DFT results

crystal  system  method  remark  result
gaseous HfF2(OH)  name: difluoro(hydroxo)hafnium  ωB97X-D3(BJ)  -  E_ZPE 0.429 eV; minimum harmonic frequency ω_min 49 cm^-1; largest harmonic wavenumber 4025 cm^-1
gaseous B(SiCl3)Cl2⁻  doublet, anion of: dichloro(trichlorosilyl)borane  ωB97X-D3(BJ)  -  E_ZPE 0.315 eV; minimum harmonic frequency ω_min 22 cm^-1; largest harmonic wavenumber 976 cm^-1
gaseous Al(O)H  name: hydridooxoaluminium  ωB97X-D3(BJ)  -  E_ZPE 0.251 eV
gaseous WFCl3⁺  doublet, cation of: trichlorofluorotungsten  ωB97X-D3(BJ)  -  E_ZPE 0.178 eV; minimum harmonic frequency ω_min 86 cm^-1; largest harmonic wavenumber 772 cm^-1
gaseous BCl2(NH3)⁻  singlet, in loosely held pieces, anion of: amminedichloroboron  ωB97X-D3(BJ)  -  E_ZPE 1.071 eV; minimum harmonic frequency ω_min 41 cm^-1; largest harmonic wavenumber 3591 cm^-1
gaseous ZrCp(OH)⁻  quartet, anion of: (cyclopentadienyl)(hydroxo)zirconium  ωB97X-D3(BJ)  a ground state's spin is unsure  E_ZPE 2.553 eV
gaseous SiH2(SMe)  name: dihydrido(methanethiolato)silicon  ωB97X-D3(BJ)  -  E_ZPE 1.500 eV; minimum harmonic frequency ω_min 105 cm^-1; largest harmonic wavenumber 3179 cm^-1
gaseous TiCp(OH)  name: (cyclopentadienyl)(hydroxo)titanium  ωB97X-D3(BJ)  -  E_ZPE 2.630 eV
gaseous TaO2(OH)⁺  doublet, cation of: hydroxodioxotantalum  ωB97X-D3(BJ)  -  E_ZPE 0.496 eV; minimum harmonic frequency ω_min 187 cm^-1; largest harmonic wavenumber 3852 cm^-1
gaseous Mo(NtBu)Cl⁻  triplet, anion of: (tert-butylimido)chloromolybdenum  ωB97X-D3(BJ)  -  E_ZPE 3.464 eV
gaseous AlOCl⁻  doublet, anion of: chlorooxoaluminium  ωB97X-D3(BJ)  -  E_ZPE 0.097 eV
gaseous ClCN⁻  doublet, anion of: cyanogen chloride  ωB97X-D3(BJ)  -  E_ZPE 0.162 eV
gaseous Zn(CH2tBu)Cl⁻  doublet, anion of: chloro(neopentyl)zinc  ωB97X-D3(BJ)  -  E_ZPE 4.063 eV
gaseous InBr2I⁻  doublet, anion of: dibromoiodoindium  ωB97X-D3(BJ)  -  E_ZPE 0.048 eV
gaseous MoBr2⁻  sextet, anion of: molybdenum dibromide  ωB97X-D3(BJ)  -  E_ZPE 0.033 eV
gaseous Ru(OH)3  name: trihydroxoruthenium  ωB97X-D3(BJ)  -  E_ZPE 1.158 eV; minimum harmonic frequency ω_min 190 cm^-1; largest harmonic wavenumber 3820 cm^-1
gaseous AsH2(OH)  name: hydroxyarsine  ωB97X-D3(BJ)  -  E_ZPE 0.809 eV; minimum harmonic frequency ω_min 358 cm^-1; largest harmonic wavenumber 3887 cm^-1
gaseous SiCl3(StBu)  name: (tert-butanethiolato)trichlorosilane  ωB97X-D3(BJ)  -  E_ZPE 3.573 eV
gaseous TiCpBr3  name: tribromo(cyclopentadienyl)titanium  ωB97X-D3(BJ)  -  E_ZPE 2.435 eV
gaseous TaO(OH)3⁻  doublet, anion of: trihydroxooxotantalum  ωB97X-D3(BJ)  the ion is at best metastable  E_ZPE 1.105 eV; minimum harmonic frequency ω_min 105 cm^-1; largest harmonic wavenumber 3962 cm^-1
gaseous Ta(SH)⁺  quartet, cation of: (sulfanyl)tantalum  ωB97X-D3(BJ)  -  E_ZPE 0.223 eV
gaseous NbI⁻  sextet, anion of: niobium monoiodide  ωB97X-D3(BJ)  a ground state's spin is unsure  E_ZPE 0.011 eV; ω_harm 174 cm^-1
gaseous CuFCl  name: chlorofluorocopper  ωB97X-D3(BJ)  -  E_ZPE 0.082 eV
gaseous MoMeCl  name: chloro(methyl)molybdenum  ωB97X-D3(BJ)  -  E_ZPE 0.961 eV; minimum harmonic frequency ω_min 101 cm^-1; largest harmonic wavenumber 3135 cm^-1
gaseous RuH3⁻  singlet, anion of: ruthenium trihydride  ωB97X-D3(BJ)  a ground state's spin is unsure  E_ZPE 0.454 eV
gaseous P(OEt)3  name: triethoxyphosphine  ωB97X-D3(BJ)  -  E_ZPE 5.874 eV
gaseous TaCl5(NHMe2)  name: pentachloro(dimethylamine)tantalum  ωB97X-D3(BJ)  -  E_ZPE 2.836 eV
gaseous GaH(NMe2)⁻  singlet, anion of: (dimethylamido)hydridogallium  ωB97X-D3(BJ)  -  E_ZPE 2.332 eV
gaseous TiMeCl3⁻  doublet, anion of: trichloro(methyl)titanium  ωB97X-D3(BJ)  -  E_ZPE 1.024 eV; minimum harmonic frequency ω_min 39 cm^-1; largest harmonic wavenumber 3102 cm^-1
gaseous TiF4(PMe3)⁻  doublet, anion of: tetrafluoro(trimethylphosphine)titanium  ωB97X-D3(BJ)  -  E_ZPE 3.318 eV
gaseous Si2H3⁺  singlet, cation of: disilenyl radical  ωB97X-D3(BJ)  -  E_ZPE 0.591 eV; minimum harmonic frequency ω_min 276 cm^-1; largest harmonic wavenumber 2291 cm^-1
gaseous SiMe2(tBu)  name: (tert-butyl)dimethylsilicon  ωB97X-D3(BJ)  -  E_ZPE 5.336 eV